Calculated properties

| Formula | Case | Functional | Remark | Net N growth per cycle (100 °C) [atoms/nm²] | Net Ti growth per cycle (100 °C) [atoms/nm²] | Net N growth per cycle (200 °C) [atoms/nm²] | Net Ti growth per cycle (200 °C) [atoms/nm²] | Net N growth per cycle (300 °C) [atoms/nm²] | Net Ti growth per cycle (300 °C) [atoms/nm²] |
|---|---|---|---|---|---|---|---|---|---|
| thermal ABC-type ALD of TiN (A = TiF4, B = H2, C = NH3) on N/Ti-terminated TiN(100) | doses: 10 Pa for 2 s then 100 Pa for 10 s then 100 Pa for 10 s, with 5 s purges | a mean-field microkinetic model on optB88-vdW//rev-vdW-DF2 (worse than guessing on published processes) | this model missed its lab check; the model lacks some of a nitride's states, so a lack of growth may be false; no growth of TiN; that may be false, as this functional puts deposition too far uphill | 0.00 | 0.00 | 0.00 | 0.00 | 0.00 | 0.00 |